Calculated properties

Task: estimate the hybrid DFT (HSE06) result for Mg₂HgZnSe₃S (No. 8) (at p = 4.5 GPa).
Answer: electron effective mass 0.18 m0

Q: What does DFT (r2SCAN) give for Zr3Sb4 (I4/mmm)?
A: The unit-cell edge length a is 3.855 Å, the c lattice constant is 22.42 Å, the crystal density is 7.580 g/cc and the mean NN distance is 2.967 Å.